Calculated properties

At the PBEsol+D3(BJ) level, CsRb2KH4 (space group P4/mmm) shows a softest optical mode frequency at q = 0 (negative if unstable) of 35.89 cm^-1.